formula	case	theory	remark	vibrational frequency in the harmonic approximation [cm-1]
α-cristobalite SiO2(101) with 4.9 single silanols per nm²	band of the O-H stretch of OH bonded to Si (one mode per cell) at the reacting site after the step Mg-O-H* + HfCl4 → Mg-O-HfCl3* + HCl (earlier: MgCp2 binds at O-H and loses Cp as CpH, then H2O replaces the grafted group's Cp with OH, releasing CpH), 1.6 nm² cell	rev-vdW-DF2	such values missed their lab check in r2SCAN+rVV10; the product may have lower forms	3708